| crystal | symmetry | theory | compression modulus [GPa] |
|---|---|---|---|
| monoclinic Mg₃Zn₃SiO₈ | C2/m, #12 | DFT (PBEsol) | 161 |
| hexagonal ordered Cs₀.₅Na₀.₅YSe₂ | P6̄m2, #187 | DFT (PBEsol) | 40 |